First-principles data

Compound & Symmetry & System & Functional & Result \\
\hline
Ti7WCu8 & Amm2 & neutral titanium monovacancy (site 2 of 5), 32-atom cell & GGA-PBEsol & density of states N(E) averaged over approximately EF ± 0.4 eV 0.785 states/eV per atom \\
Y5InSe4 & I4/m & neutral yttrium monovacancy (next to 1 In and 5 Se), 30-atom cell & HSE06 & density of states N(E) averaged over approximately EF ± 0.4 eV 0.246 states/eV per atom \\
U2N2S & P-3m1 & neutral nitrogen monovacancy, 30-atom cell & GGA-PBEsol & density of states N(E) averaged over approximately EF ± 0.4 eV 1.831 states/eV per atom; spin polarization around the Fermi energy 44.41 %; net μ_spin per cell 16.21 Bohr magnetons; maximum local spin moment 1.188 Bohr magnetons \\
Ti2CrCoPt2Al2 & P-4m2 & neutral cobalt antisite on the titanium site, 32-atom cell & GGA-PBEsol & density of states N(E) averaged over approximately EF ± 0.4 eV 0.685 states/eV per atom; spin polarization around the Fermi energy -0.08 %; net μ_spin per cell 5.062 Bohr magnetons; maximum local spin moment 1.234 Bohr magnetons \\
Ba5Ag2Sn & Fmmm & neutral Sn vacancy, 32-atom cell & r²SCAN & density of states N(E) averaged over approximately EF ± 0.4 eV 0.932 states/eV per atom \\
GeBiSbTe4 & P2 & neutral bismuth antisite on the tellurium site (next to 1 Bi, 1 Ge and 2 Sb), 28-atom cell & GGA-PBEsol & density of states N(E) averaged over approximately EF ± 0.4 eV 0.312 states/eV per atom \\
Ag6Cu5Al & Amm2 & neutral Ag vacancy (next to 8 Ag, 2 Al and 2 Cu), 36-atom cell & r2SCAN+D4 & density of states N(E) averaged over approximately EF ± 0.4 eV 0.299 states/eV per atom \\
MAX-phase Ti2GaC & - & boron-on-carbon substitution, 1 in 8 & r²SCAN & density of states N(E) averaged over approximately EF ± 0.4 eV 0.380 states/eV per atom \\
In6NSb3As2 & Cm & - & r²SCAN & density of states N(E) averaged over approximately EF ± 0.4 eV 0.105 states/eV per atom \\
Ca2Ni4ZnP3 & P-4m2 & - & LDA & density of states N(E) averaged over approximately EF ± 0.4 eV 0.540 states/eV per atom \\
In3Te4 & R-3m & rhodium-on-indium substitution (site 2 of 2), 1 in 12 & rVV10 & density of states N(E) averaged over approximately EF ± 0.4 eV 0.349 states/eV per atom \\
La2Fe2Al2C & C2/m & potassium-on-lanthanum substitution, 1 in 8 & r2SCAN+rVV10+SOC & density of states N(E) averaged over approximately EF ± 0.4 eV 0.705 states/eV per atom \\
RuCo5Cu2 & P-6m2 & - & HSE06 & density of states N(E) averaged over approximately EF ± 0.4 eV 0.454 states/eV per atom; spin polarization around the Fermi energy -42.34 %; maximum local spin moment 2.080 Bohr magnetons \\
ScPdCu & Cmcm & neutral scandium antisite on the copper site, 36-atom cell & r²SCAN & density of states N(E) averaged over approximately EF ± 0.4 eV 0.588 states/eV per atom \\
CoNiCu2 & P3m1 & - & GGA-PBEsol & density of states N(E) averaged over approximately EF ± 0.4 eV 0.865 states/eV per atom; spin polarization around the Fermi energy -56.73 %; maximum local spin moment 1.662 Bohr magnetons \\
BaCoGa6 & P4/mmm & zinc-on-gallium substitution (next to 5 Ga), 4.17% Zn & HSE06 & density of states N(E) averaged over approximately EF ± 0.4 eV 0.348 states/eV per atom \\